DFT results

r2SCAN+SOC gives a (11-20)-oriented surface of rhombohedral BiTlLiCs [R3m] (7.3 Å film) (remark: doubtful: it includes the strain energy of another functional's geometry) a γ_surf of 0.28 J/m^2.
r2SCAN gives Mn substituting for Fe in FeCo3Ga2 [P-3m1] (16.7% Mn) an average DOS within approximately ±0.4 eV of the Fermi level of 0.473 states/eV per atom, an electron spin polarization in an energy window around EF of -2.89 %, a net spin magnetisation per cell of 32.58 μ_B and a highest spin moment of any atom of 3.089 μ_B.
PBEsol predicts that a (110)-oriented surface of orthorhombic PtSbSe [Pmn21] (9.6 Å film) has a γ_surf of 0.52 J/m^2.
r2SCAN gives gold-site zinc in L21 InAu2Zr (1 in 16) (remark: doubtful) a substitution energy E_sub of 0.95 eV.
PBEsol gives Ga substituting for B in FeNiB [Pnma] (12.5% Ga) a lattice constant a of 5.472 Å, a lattice parameter b of 3.141 Å, a c-axis length of 6.422 Å, an average bond length at the dopant site (9 nearest neighbors) of 2.349 Å and a volumetric strain based on volume per atom of 4.743 %.
r2SCAN+rVV10 gives an ultrathin sheet of monoclinic W2SeTe3 [P2/m] (1 layer) a mean nearest-neighbour distance of 2.627 Å, a thickness between the outermost atoms of 3.679 Å, a lattice constant a of 3.476 Å and a lattice parameter b of 6.015 Å.
r2SCAN predicts that a (100)-oriented surface of tetragonal Ga2Ni5Sb [I4/mmm] (9.3 Å film) (remark: doubtful: the average over energy may be far from the value at the Fermi level itself, and can even change the other way) has an average DOS within approximately ±0.2 eV of the Fermi level of 0.600 states/eV per atom.
rMS-RPBEl predicts that germanium-site antimony (site 1 of 4) in trigonal PtNi6Ge4 [P3m1] (1 in 12) has an average DOS within approximately ±0.4 eV of the Fermi level of 0.482 states/eV per atom.
OFR2 predicts that orthorhombic Au5Ag3Ti4 [Imm2] (remark: doubtful: it includes the strain energy of another functional's geometry) has a ΔHf of -0.21 eV/atom.
LDA gives cubic InAuSb [F-43m] (remark: doubtful: it includes the strain energy of another functional's geometry) a ΔHf of -0.07 eV/atom.
PET-MAD-S 1.6 (machine-learned potential) predicts that a (10-10)-oriented surface of rhombohedral Zn4Sc2YMg [R-3m] (6.8 Å film) has a γ_surf of 1.34 J/m^2.
r2SCAN predicts that neutral nickel on the phosphorus site in trigonal Ni2ScP2 [P-3m1] (30-atom cell) has an average DOS within approximately ±0.4 eV of the Fermi level of 0.675 states/eV per atom.